* MgZn7O8 (Cm), Co_Mg, under the most favorable growth conditions for the defect: r²SCAN with HSE06 band edges formation energy with Fermi level at valence band top (charge 0) 0.12 eV
* bixbyite indium sesquioxide (Ia-3), As_O, under the most favorable growth conditions for the defect: r²SCAN with HSE06 band edges (remark: further charges may be stable) formation energy with Fermi level at valence band top (charge +3) -2.81 eV, formation energy with Fermi level at valence band top (charge +2) -0.41 eV, formation energy with Fermi level at valence band top (charge +1) 1.17 eV
* Ag2VO2(AsO4) (P-1), O vacancy, site 2i at 0.4 0.62 0.31, in the growth that favours it most: r²SCAN with HSE06 band edges (remark: further charges may be stable) formation energy with Fermi level at valence band top (charge +2) -1.36 eV, formation energy with Fermi level at valence band top (charge 0) 0.70 eV
* Y4N2S3 (Pnnm), Cl_S, 4g site at (0.3, 0.8, 0), under growth conditions most favorable to the defect: r²SCAN with HSE06 band edges (remark: further charges may be stable) formation energy with Fermi level at valence band top (charge 0) 0.45 eV
* hafnium dioxide (Pca2_1), Pd_Hf, under the most favorable growth conditions for the defect: r²SCAN with HSE06 band edges formation energy with Fermi level at valence band top (charge -4) 15.30 eV
* valentinite (diantimony trioxide), Fe_Sb, under the most favorable growth conditions for the defect: r²SCAN with HSE06 band edges (remark: further charges may be stable) formation energy with Fermi level at valence band top (charge +1) 0.91 eV, formation energy with Fermi level at valence band top (charge 0) 1.50 eV
* MgO (Fm-3m), C on Mg's site, in the growth that favours it most: r²SCAN with HSE06 band edges (remark: further charges may be stable) formation energy with Fermi level at valence band top (charge +2) -0.50 eV
* ZnO (F-43m), Cl on O's site, in the growth that favours it most: r²SCAN with HSE06 band edges (remark: further charges may be stable) formation energy with Fermi level at valence band top (charge 0) 0.79 eV
* xenotime erbium orthophosphate, C_O, under the most favorable growth conditions for the defect: r²SCAN with HSE06 band edges (remark: further charges may be stable) formation energy with Fermi level at valence band top (charge +3) -0.27 eV
* MgCdO2 (Cm), Mg_Cd, Wyckoff site 2a, (x, y, z) = (0.75, 0, 0.23), atomic chemical potentials minimizing the defect formation energy: r²SCAN with HSE06 band edges formation energy with Fermi level at valence band top (charge 0) 0.20 eV
* In2AlN3 (Cmc21), Fe on In's site, in equilibrium with the phases into which the crystal would decompose: r²SCAN with HSE06 band edges formation energy with Fermi level at valence band top (charge +3) -0.24 eV, formation energy with Fermi level at valence band top (charge +2) -0.13 eV, formation energy with Fermi level at valence band top (charge +1) 0.15 eV
* barium titanium oxide (C222_1), Cl_O, 4b (0 0.52 0.25), allowed μ_i giving the lowest defect E_form: r²SCAN with HSE06 band edges (remark: further charges may be stable) formation energy with Fermi level at valence band top (charge +1) -1.76 eV
* beta-zinc(II) oxalate, Cl_O, Wyckoff 4e, fractional coordinates (0.2, 0.2, 0.82), defect formation energy minimized over allowed chemical potentials: r²SCAN with HSE06 band edges formation energy with Fermi level at valence band top (charge +1) -0.31 eV
* BaAu2O4 (I4_1/a), Ba_Au, in equilibrium with the competing phases the host would decompose into: r²SCAN with HSE06 band edges formation energy with Fermi level at valence band top (charge -1) 3.76 eV
* Au3ScO6 (P-1), Hf on Sc's site, in equilibrium with the phases into which the crystal would decompose: r²SCAN with HSE06 band edges (remark: further charges may be stable) formation energy with Fermi level at valence band top (charge +1) -0.51 eV
* trilithium niobate (P2/c), Li_Nb, under the most favorable growth conditions for the defect: r²SCAN with HSE06 band edges formation energy with Fermi level at valence band top (charge +3) 1.43 eV, formation energy with Fermi level at valence band top (charge +2) 1.76 eV, formation energy with Fermi level at valence band top (charge +1) 2.80 eV, formation energy with Fermi level at valence band top (charge 0) 4.05 eV, formation energy with Fermi level at valence band top (charge -1) 5.88 eV, formation energy with Fermi level at valence band top (charge -2) 8.19 eV